Computed values

DD-RSH-CAM with spin-orbit coupling gives TlBO₂ in R-3 a calculated E_g^dir − E_g (DD-RSH-CAM) of 0.09 eV.